Calculated properties

r²SCAN run on Zn3O(SO4)2 (zinc oxysulfate) (space group P21/m, #11) finished: magnetization M = 0.0 μB per atom